crystal	case	method	remark	saddle-point energy with respect to the gaseous reactant [eV]	difference in gas-referenced transition-state energy between the covered and clean surfaces (covered − clean) [eV]
the reaction Ru(cod)(CO)3* → Ru(cyclo[CCH2CH2CHCHCH2CH2CH])(CO)3* + H* on Ru(0001) precovered with 7.5 CO per nm²	1.59 nm² cell, cod: 1,5-cyclooctadiene	optB88-vdW//rev-vdW-DF2	the same calculation in rev-vdW-DF2 missed its lab check on clean surfaces' barriers	-2.58	0.84